## Cu3In (Pm-3m), on the lattice of Ag3In
DFT-LDA results
softest optical mode frequency at q = 0 (negative if unstable): -47.18 cm^-1